Calculated properties

tetragonal TbPO4 by revTPSS, Reuss's bound, as under hydrostatic pressure -> bulk modulus 137 GPa
Ca4Al6WO16 (I-43m, cubic) by r2SCAN+D3 (remark: D3 may have made this false) -> bulk modulus 90 GPa [observed: Ca4Al6WO16 (sodalite type): bulk modulus = 59 GPa]